DFT results

Crystal, Space group, System, Functional, Log tracer diffusion coefficient of Cu (or its upper limit) at 600 K in the perfect crystal [log₁₀ of cm²/s], "Log10 of Cu's ionic conductivity (or its upper limit) at 600 K in the perfect crystal, in dynamics under a potential corrected by DFT [S/cm]", "Activation energy of Cu's diffusion in the perfect crystal, in dynamics under a potential corrected by DFT [eV]"
cuprous sulfide, P4₃2₁2, "element: Cu, temperature: 600, vacancies: 0", "PET-MAD corrected by r2SCAN, by classical dynamics", -4.95, 0.56, 0.18